Computed values

Q: What does DD-RSH-CAM+SOC give for Li2Sr2AsPO8 (Amm2)?
A: The calculated smallest direct gap is 8.263 eV.

Task: estimate the r²SCAN result for the lutetium indium vanadium oxide LuInV2O8 (I-4).
Answer: static dielectric constant 17.7

Task: estimate the r²SCAN result for the cesium magnesium arsenide CsMgAs (P4/nmm).
Answer: lowest optical phonon at the zone centre (negative if imaginary) 57.68 cm⁻¹, mean lattice thermal conductivity at 300 K 2.414 W/(m K), lattice thermal conductivity across the c axis at 300 K 3.236 W/(m K) and mean lattice thermal conductivity at 300 K with a single isotope of each element 2.449 W/(m K)

Task: estimate the PBEsol result for ScAsO3 (R3m).
Answer: lowest optical phonon at the zone centre (negative if imaginary) 163.5 cm⁻¹, mean electronic relative permittivity 4.084, mean lattice thermal conductivity at 300 K 9.108 W/(m K), lattice thermal conductivity across the c axis at 300 K 10.30 W/(m K), lattice thermal conductivity along the c axis at 300 K 6.729 W/(m K) and mean lattice thermal conductivity at 300 K with a single isotope of each element 9.110 W/(m K)

Q: What does PBEsol give for the Ti-Rh-Pt-In compound TiRhPtIn (I-4m2)?
A: The resistivity times mean free path, ρλ (along c) is 18.53 10⁻¹⁶ Ω m², the Poisson's ratio (Hill average) is 0.336, the longitudinal speed of sound in a polycrystal is 4.927 km/s, the transverse speed of sound in a polycrystal is 2.448 km/s and the elastic Debye temperature is 327.5 K.

Q: What does PBEsol+SOC give for NaIH6 (R-3m)?
A: The hole mass (harmonic mean over directions) is 0.506 m_e.

Task: estimate the HISS result for vacancy-ordered double perovskite TiRb2Cl6 (Fm-3m).
Answer: calculated band gap 4.11 eV

Q: What does r²SCAN give for the Zn-Al compound Zn3Al2 (I4/mmm)?
A: The phonon-limited resistivity at 300 K is 4.1 μΩ cm.